Calculated properties

When BeTl$_2$GeTe$_4$ (#42) is calculated with DFT (LDA) (remark: doubtful: it includes the strain energy of another functional's geometry), the energy measured from that of the I$\bar{4}$2m ordering with an unlike-pair fraction of 100% is 13.51 meV atom⁻¹.